{"compound": "Zr5AgSb3", "space_group": "P6_3/mcm", "method": "r2SCAN", "rms displacement at 298 K (Zr, c) [Å]": 0.074, "rms displacement at 298 K (Zr, perpendicular to c) [Å]": 0.073, "rms displacement at 298 K (Ag, c) [Å]": 0.082, "rms displacement at 298 K (Ag, perpendicular to c) [Å]": 0.085, "rms displacement at 298 K (Sb, c) [Å]": 0.077, "rms displacement at 298 K (Sb, perpendicular to c) [Å]": 0.071}
{"compound": "alpha-zinc orthovanadate", "method": "r2SCAN", "rms displacement at 298 K (O, a) [Å]": 0.087, "rms displacement at 298 K (O, b) [Å]": 0.085, "rms displacement at 298 K (O, c) [Å]": 0.085}